Computed values

At the r2SCAN level, cleavage fracture on a (100) plane decorated with W_Ti substitutional defects in N1 Ti1 (Fm-3m, No. 225) (W at 2.79 atoms per nm² = 1 per 4 primitive cells of the plane, no net charge, fracture between atomic planes spaced 2.12 Å, Ti+N-terminated on both sides) shows a largest magnetic moment on any atom after rigid separation by 2.2 Å of 0.37 μ_B and a maximum local magnetic moment at large rigid separation of 0.60 μ_B. According to r2SCAN, decohesion between adjacent (110) planes in Co1 Si1 (P2_13, No. 198) (B20 type, cut across a 0.39 Å interlayer gap, Si-terminated on both halves) (remark: r2SCAN probably overstates the clean faces' magnetism) has a largest magnetic moment on any atom after rigid separation by 0.8 Å of 0.41 μ_B, a largest magnetic moment on any atom after rigid separation by 1.05 Å of 0.84 μ_B, a largest magnetic moment on any atom after rigid separation by 1.4 Å of 1.07 μ_B, a largest magnetic moment on any atom after rigid separation by 1.9 Å of 1.13 μ_B, a largest magnetic moment on any atom after rigid separation by 2.6 Å of 1.13 μ_B and a largest magnetic moment on any atom after rigid separation by 3.6 Å of 1.12 μ_B. At the r2SCAN level, a free-standing (111) nanofilm (thickness 0.65 nm) of Hf1 N1 (Fm-3m, No. 225) (5 atomic planes, top and bottom surfaces terminated by hafnium) (remark: magnetic here, unlike the bulk, perhaps spuriously) shows a largest atomic moment, m_max of 0.45 μ_B, a lowest site magnetic moment (largest moment taken as positive) of -0.04 μ_B and a sum of local magnetic moments per 5-atom cell of 0.88 μ_B.